formula; symmetry; case; functional; remark; result
amorphous multicomponent oxide with In, Ga and Zn cations in a mole ratio of 3:1:2; -; "O atom (bonded to 1 In, 1 Ga and 1 Zn; to 1 In, 2 Ga and 1 Zn without the defect; 2.06 Å from the defect) at an O vacancy (charge +2; the missing O was bonded to 1 In, 1 Ga and 1 Zn; nearest metals Zn at 1.8 Å, Ga at 2.0 Å, In at 2.6 Å, In at 3.3 Å and In at 3.4 Å)"; LAK on r2SCAN geometries; "such values missed their lab check; a learned potential made the glass; the structure isn't a minimum in HSE06"; C_Q(¹⁷O) 6.02 MHz
GaP; -; N_P–Si_Ga pair, charge -1, Cs symmetry, local vibrational mode: the 3rd highest of 8, in a phonon gap; HSE06 at r2SCAN's lattice; its lab check passed, but had no case like this; harmonic wavenumber for a supercell of 64 lattice sites with single-k-point sampling 325 cm-1
W at the Σ5 (001) twist grain boundary in fcc Ir; -; substituting for Ir, 2.71 solute atoms per nm²; PBEsol + spin-orbit coupling + Landauer transport; "the same calculation in r2SCAN missed its lab check on pure metals' clean boundaries; may not be converged"; "excess specific resistance relative to the clean boundary 0.123 fΩ m²; specific resistance 0.735 fΩ m²; average reflection probability R 58.5 %; specific Landauer conductance (per unit area) 0.7971 ×10¹⁵ S/m²"
VN; Fm-3m; in tension along [110], other stresses relaxed; r²SCAN; in r2SCAN the structure is unstable, or nearly so, even before it's strained; "true stress at 30% tensile strain 54.7 GPa; true stress at 32.5% tensile strain 56.0 GPa; true stress at 35% tensile strain 57.0 GPa; true stress at 37.5% tensile strain 57.3 GPa; true stress at 40% tensile strain 57.5 GPa; true stress at 42.5% tensile strain 57.2 GPa"